First-principles data

Compound & Functional & K$_0$ [GPa] & experiment \\
\hline
tellurium-I & r2SCAN & 16 & bulk modulus = 24 GPa \\